| compound | system | functional | remark | interfacial N–Ru contact density (N in the film, Ru in the electrode) [per nm²] | shortest contact distance between film N and electrode Ru atoms [Å] | average N(film)–Ru(electrode) contact distance [Å] | interfacial O–Ru contact density (O in the film, Ru in the electrode) [per nm²] | shortest contact distance between film O and electrode Ru atoms [Å] | average O(film)–Ru(electrode) contact distance [Å] |
|---|---|---|---|---|---|---|---|---|---|
| short-circuited Ru(0001)/ZrO2(111)/Ru(0001) capacitor with a polar Pca2_1 film | 6 cation planes thick, hcp Ru strained to fit the film, abrupt single-domain model, polarization counted from cubic fluorite, with 1/2 N added for each outermost cation at its top interface, polarized toward the top interface, at the interface that the polarization points toward | r2SCAN+rVV10 | not checked against measurements | 13.1 | 1.92 | 2.01 | 6.6 | 2.15 | 2.17 |